single O2 molecule on freestanding graphene with a pore formed by removing one six-carbon ring and substituting N for the 6 edge atoms | RPBE-D3(0) on r2SCAN+rVV10 geometries (remark: r2SCAN+rVV10 missed its lab check on the few such cases measured; partly strain, at r2SCAN+rVV10's lattice constant) | transition-state energy ETS for crossing the membrane, relative to the free gas: 0.254 eV | translocation barrier measured from the physisorption minimum: 0.37 eV